First-principles data

Task: estimate the r2SCAN result for BaSrPdAu [F-43m].
Answer: interband ε2 (3 eV) 8.1 and interband ε2 (5 eV) 4.9

Task: estimate the r2SCAN result for Hf2PtAu3 [P4mm].
Answer: interband ε2 (0.5 eV) 12, interband ε2 (0.75 eV) 9.8, interband ε2 (1 eV) 13, interband ε2 (1.25 eV) 15, interband ε2 (1.5 eV) 13 and interband ε2 (2 eV) 13

Q: What does r2SCAN give for Ca2Pd3Sb [R-3m]?
A: The interband ε2 (0.5 eV) is 66, the interband ε2 (0.75 eV) is 51, the interband ε2 (1 eV) is 32, the interband ε2 (1.25 eV) is 22, the interband ε2 (1.5 eV) is 15 and the interband ε2 (2 eV) is 12.

Task: estimate the r2SCAN result for SrAg2Au3 [P6/mmm].
Answer: interband ε2 (3 eV) 6.6 and interband ε2 (5 eV) 4.0

Q: What does r2SCAN give for HoNi4Au [F-43m]?
A: The interband ε2 (0.5 eV) is 65, the interband ε2 (0.75 eV) is 48, the interband ε2 (1 eV) is 53, the interband ε2 (1.25 eV) is 41, the interband ε2 (1.5 eV) is 39 and the interband ε2 (2 eV) is 24.

Task: estimate the r2SCAN result for LaMgAg2 [Amm2].
Answer: interband ε2 (3 eV) 7.7 and interband ε2 (5 eV) 5.1

Task: estimate the r2SCAN result for TaMnRuGa [F-43m].
Answer: interband ε2 (3 eV) 17 and interband ε2 (5 eV) 13

Task: estimate the r2SCAN result for Hf4Ru3Zn [Pmmm].
Answer: interband ε2 (0.5 eV) 17, interband ε2 (0.75 eV) 18, interband ε2 (1 eV) 28, interband ε2 (1.25 eV) 34, interband ε2 (1.5 eV) 35 and interband ε2 (2 eV) 27